Simulation summary

## Ti₂NbGa (Cmcm)
r2SCAN results
avg. Bader vol. (Ti): 12.0 Å³
avg. Bader vol. (Nb): 20.5 Å³
avg. Bader vol. (Ga): 21.0 Å³